## AgAu4Ni (P4/mmm)
r²SCAN+rVV10 results
electronic DOS in a window of about ±0.4 eV centered on the Fermi energy: 0.625 states/eV per atom

## As2Cr3Hf3P (P-6)
r²SCAN results
electronic DOS in a window of about ±0.4 eV centered on the Fermi energy: 0.722 states/eV per atom
mixing energy relative to HfCrP and HfCrAs in the P-62m structure: 13.73 meV per atom

## Fe2TiZr (P4/mmm)
r²SCAN+SOC results
remark: doubtful: the average over energy may be far from the value at the Fermi level itself, and can even change the other way
electronic DOS in a window of about ±0.4 eV centered on the Fermi energy: 0.469 states/eV per atom

## Mg2Sc2Ir4B (I4/mmm)
PBEsol results
electronic DOS in a window of about ±0.4 eV centered on the Fermi energy: 0.298 states/eV per atom